Calculations on intermetallic Rh3PtAl4 (Pmmm, no. 47) with LDA yield an electronic density of states near the Fermi level (within about 0.4 eV) of 0.314 states/eV per atom.

With LDA, we obtain for the (110) surface plane of intermetallic Co5Ga4Al (P4/mmm, no. 123) (film 8.0 angstroms in thickness) an electron work function of 5.02 eV.

Calculations on intermetallic SrAg2InGa (Imm2, no. 44) with r²SCAN yield a lattice parameter along the a axis of 4.500 Å, a unit-cell edge length b of 4.590 Å, a lattice parameter c of 11.43 Å, a mass density of 6.864 g/cm^3, a nearest-neighbor distance averaged over all atoms of 2.797 Å and a shortest nearest-neighbor distance of 2.565 Å.

With PBEsol, we obtain for a neutral Ba monovacancy in BaScB2O6 (R-3, no. 148) (40-atom supercell) an electronic density of states near the Fermi level (within about 0.4 eV) of 0.535 states/eV per atom.

Calculations on a 2D sheet of InSbSTe2 (Pm, no. 6) (1-layer slab) with r2SCAN+D3(BJ) yield a formation energy of -0.30 eV per atom.

With HSE06, we obtain for a neutral Sb monovacancy in rhodium palladium antimonide Rh2PdSb (I4/mmm, no. 139) (32-atom supercell, elemental reference states) (remark: doubtful: it includes the strain energy of another functional's geometry) an E_f of 4.87 eV.

With r²SCAN, we obtain for a neutral H interstitial in V5B2P (I4/mcm) (32-atom cell, from the pure elements) an E_f of -0.42 eV.

With r²SCAN, we obtain for the (11-20) surface plane of zirconium titanium arsenide Zr3TiAs4 (P3m1, no. 156) (film 7.5 angstroms in thickness) a nearest-neighbor distance averaged over all atoms of 2.574 Å, a film thickness measured between the outermost atomic centers of 6.265 Å and a shortest nearest-neighbor distance of 2.435 Å.

With r²SCAN, we obtain for neutral antisite Nb on the Fe sublattice in intermetallic YNb2Fe2 (I4/mmm, no. 139) (25-atom supercell, elemental reference states) an E_f of 1.31 eV.

With r2SCAN+rVV10, we obtain for intermetallic Ti12Sn3Pb (Imm2, no. 44) an electronic density of states near the Fermi level (within about 0.4 eV) of 1.034 states/eV per atom and a mixing enthalpy with respect to Cmcm Ti3Sn and Cmcm Ti3Pb of 0.377 meV/atom.

Calculations on a neutral Mg vacancy in MgFe2 (Fd-3m) (24-atom cell, Mg-rich) with GAM (remark: doubtful: it includes the strain energy of another functional's geometry) yield an E_f of 3.00 eV.

Calculations on neutral antisite Sr on the Ba sublattice (next to 1 Ba, 12 Mg and 3 Sr) in intermetallic Ba3SrMg8 (P3m1, no. 156) (36-atom supercell) with r²SCAN yield an electronic density of states near the Fermi level (within about 0.4 eV) of 0.750 states/eV per atom.

With HSE06, we obtain for a Pd atom occupying a Mn lattice site in L12 MnPt3 (Pm-3m, no. 221) (1 of 8 replaced) (remark: doubtful: it includes the strain energy of another functional's geometry) a substitution energy E_sub of 2.36 eV.

Calculations on the (11-20) surface plane of manganese gold nitride Mn2AuN (R-3m, no. 166) (film 8.6 angstroms in thickness) with WC yield an electronic density of states near the Fermi level (within about 0.2 eV) of 0.638 states/eV per atom, a degree of spin polarisation around EF of -20.18 % and a max. atomic spin moment ms of 3.131 μ_B.

With LDA, we obtain for neutral antisite As on the Rh sublattice (12-fold site) in SrRh6GeAs3 (P-6m2, no. 187) (33-atom supercell) an electronic density of states near the Fermi level (within about 0.4 eV) of 0.479 states/eV per atom.

Calculations on the lithium beryllium silicide Li2BeSi (Imm2, no. 44) with r²SCAN yield a V/N of 11.9 Å^3/atom.

Calculations on the (110) surface plane of intermetallic TiTaPtAl3 (Amm2, no. 38) (film 8.2 angstroms in thickness) with HSE06 yield an electron work function of 4.20 eV.

With PBEsol+DMFT, we obtain for the zirconium titanium nitride ZrTi4N2 (R-3m, no. 166) a max. long-lived d moment (PM state) of 0.174 μ_B and a largest instantaneous d-shell magnetic moment of 1.568 μ_B.

Calculations on the (100) surface plane of intermetallic Sr3Mg2Zn7 (C2/m, no. 12) (film 14.0 angstroms in thickness) with SG4 yield a calculated band gap Eg of 0.00 eV.

With PBEsol, we obtain for a neutral Fe monovacancy (next to 10 Fe and 4 Pd) in intermetallic MnFe5Pd2 (Pmmm, no. 47) (32-atom supercell, elemental reference states) an E_f of 1.44 eV.

With SevenNet-0 (machine-learned potential), we obtain for neutral O at an interstitial site in intermetallic Zr4RhGa (I422, no. 97) (24-atom supercell, elemental reference states) an E_f of -2.83 eV.

Calculations on the (10-11) surface plane of A-type yttrium oxide (P-3m1, no. 164) (film 16.6 angstroms in thickness) with r2SCAN+D3(BJ) yield a calculated band gap Eg of 0.88 eV. Experiment gives bulk Y2O3 (cubic, Ia-3) a band gap of 5.6 eV.

Calculations on BaMgAgGe2 (I-4m2) with PET-OMAD-S (machine-learned potential) yield a formation energy of -0.45 eV per atom.

Calculations on intermetallic Pd2AuBi4 (R-3m, no. 166) with r²SCAN yield an electronic density of states near the Fermi level (within about 0.2 eV) of 0.396 states/eV per atom.